crystal & symmetry & system & theory & remark & result \\
\hline
sinoite (Si2N2O) & - & +4.5% (001) biaxial strain, out-of-plane dimension fixed & mBEEF & - & theoretical smallest direct gap 5.077 eV \\
In2 S1 Sn1 & I-42d, no. 122 & - & PET-OMat-S (machine-learned potential) & without LO-TO splitting & highest zone-center phonon 207 cm⁻¹ \\
Se2 Te3 Zn5 & I-4m2, no. 119 & - & DFT-r2SCAN & - & lowest optical phonon at the zone centre (negative if imaginary) 45.38 cm⁻¹; mean lattice thermal conductivity at 300 K 10.54 W/(m K); lattice thermal conductivity across the c axis at 300 K 11.66 W/(m K); mean lattice thermal conductivity at 300 K with a single isotope of each element 10.93 W/(m K) \\
Ba2 Cd2 O2 Se1 Te1 & P3m1, no. 156 & lattice fixed to that of Ba2Zn2O2SeTe & DFT-HSE06 & - & theoretical smallest direct gap 1.907 eV \\
Hg2Be3S4Se & R3m & - & PET-OMat-S (machine-learned potential) & - & lowest optical phonon at the zone centre (negative if imaginary) 11.14 cm⁻¹ \\
Ag3 Au1 In2 & Pm, no. 6 & - & DFT-PBEsol & - & bulk modulus 97 GPa \\
Al1 As3 In3 Sb1 & Pmm2, no. 25 & - & DFT-r2SCAN & doubtful: the gap is so narrow that the bands may be inverted & hole mass (harmonic mean over directions) 0.334 m_e \\
Al4 Ca1 Cu1 Ge2 & R-3m, no. 166 & lattice fixed to that of CaAuAl4Ge2 & PET-OMat-S (machine-learned potential) & without LO-TO splitting & highest zone-center phonon 274 cm⁻¹ \\
Cs1 Rb3 Te2 & P-4m2, no. 115 & - & PET-OMat-S (machine-learned potential) & - & formation energy -1.02 eV per atom \\
Ag4IrCu & I422 & - & DFT-r2SCAN & - & density 11.29 g/cm³; mean distance to the nearest neighbour 2.635 Å; lattice constant a 6.397 Å; lattice constant c 4.941 Å; mean distance from the Ag site to its 15 nearest neighbours 3.070 Å \\
K2GeClBr3 & Immm & - & rev-vdW-DF2 & - & lowest optical phonon at the zone centre (negative if imaginary) 11.99 cm⁻¹ \\
Hg1 S4 Zn3 & P-43m, no. 215 & - & PET-OMat-S (machine-learned potential) & - & volume 21.7 Å³ per atom \\